Computed values

compound, space group, case, theory, remark, result
CaZrSeO₆, P312, -0.8% biaxial strain parallel to (11-20), PBEsol, doubtful, harmonic average of the effective mass of holes over crystal directions 6.518 m_0
ordered Ge₁.₅Si₀.₅C, Cm, under 2.5 GPa, r2SCAN, -, density of states N(E) averaged over approximately E_F ± 0.2 eV 0.059 states/eV per atom
SrCaSi₄O₁₀, P1, -, MACE-MPA-0 (machine-learned potential), doubtful, shear modulus (VRH average) 68.22 GPa; Young's modulus (Voigt–Reuss–Hill average) 180.2 GPa; Hill-averaged Poisson ratio 0.321; polycrystalline longitudinal sound velocity 8.146 km/s; transverse acoustic velocity v_T in polycrystalline form 4.187 km/s; Debye temperature derived from elastic moduli 634.1 K
NiSeBr, C2/m, constrained to the PdSeBr lattice, HLE16, doubtful: the gap is so narrow that the bands may be inverted, effective mass of electrons 1.09 m_0
CoIn₃, P4₂/mnm, "(100) in-plane biaxial strain of +1.6%, no out-of-plane cell relaxation", LDA, -, density of states N(E) averaged over approximately E_F ± 0.4 eV 0.512 states/eV per atom
SrSn₂Se₃, Immm, -1.2% [010] uniaxial strain, PBEsol, -, E_strained − E_unstrained 1.851 meV per atom; uniaxial stress (tension positive) -1.693 GPa
Al₂Te₃, I4₁md, -, r2SCAN, -, strong-absorption onset (α = 10 μm⁻¹) 3.191 eV; reflectivity at 589 nm 22.35 %; refractive index at a wavelength of 589 nm 2.793; Im(ñ) at 589 nm 0.000; refractive index at a wavelength of 193 nm 1.629; Im(ñ) at 193 nm 2.264
W3MoO12, Pmm2, -0.5% biaxial strain in the (010) plane, SevenNet-l3i5 (machine-learned potential), -, average volume per atom 14.4 Å^3/atom
AgCu₂Al, Pm, -, PBEsol, -, average volume per atom 13.6 Å^3/atom
HgSnAs2, Pmm2, -, PBEsol, -, average volume per atom 28.3 Å^3/atom
ordered Sn₀.₅Si₀.₅O₂, P4₁22, -, HSE06, -, calculated band gap E_g 4.65 eV
Y₃Ir₂AgIn₃, P-62m, under 4 GPa, optB88-vdW, -, average volume per atom 21.1 Å^3/atom
gamma-InSe, R3m, -, RPA@r2SCAN, -, relative total energy (P63/mmc phase taken as zero) -2.64 meV per atom
TaNi₂B₄, Immm, -, PET-MAD-S 1.6 (machine-learned potential), -, average volume per atom 8.5 Å^3/atom
Sr₂Pd₃ZnGa₄, P-4m2, constrained to the Sr₂Au₃ZnGa₄ lattice, PET-OMat-S (machine-learned potential), -, bulk modulus K 51 GPa
ZnIn3AsSe4, P1, P1 order with 39% unlike pairs, PBEsol+D3, doubtful: it includes the strain energy of another functional's geometry, formation enthalpy -0.46 eV per atom
Zr₅Ti₃Co₂Ag₆, I4mm, under 10 GPa, PBEsol, -, density of states N(E) averaged over approximately E_F ± 0.4 eV 1.013 states/eV per atom; spin polarization ratio near the Fermi energy 1.41 %; max. atomic spin moment m_s 0.294 μB
NiCrF₅, C2/c, -, PBEsol+DMFT, -, largest persistent d-electron local moment in the paramagnet 2.938 μB; max. instantaneous d moment 3.023 μB
Cu₂InGaO₄, R-3m, -, HSE06, -, calculated band gap E_g 1.86 eV
cubic BaTiO₃, -, under 8 GPa, r2SCAN, doubtful, harmonic average of the effective mass of holes over crystal directions 1.157 m_0
SrO₄, C2/c, "[100], [010] shear strain component = +3.6%", r2SCAN, -, calculated band gap E_g 0.00 eV
D019 MoCo₃, -, -, PBEsol, -, density of states N(E) averaged over approximately E_F ± 0.2 eV 0.834 states/eV per atom; spin polarization ratio near the Fermi energy 0.35 %; max. atomic spin moment m_s 0.315 μB
GaCoF6, R-3, +0.75% uniaxial strain along [0001], r2SCAN, "doubtful: the run may have ended in a false, metastable or unconverged electronic or spin state", density of states N(E) averaged over approximately E_F ± 0.2 eV 0.647 states/eV per atom
NbCo₃Zn₂, P4/mmm, -, r2SCAN, -, volumetric mass density 8.610 g/cm^3; mean distance to the closest neighbouring atom 2.546 angstrom; a-axis lattice constant 2.986 angstrom; unit cell dimension c 8.659 angstrom; average of the 12 shortest interatomic distances from the Co site 2.680 angstrom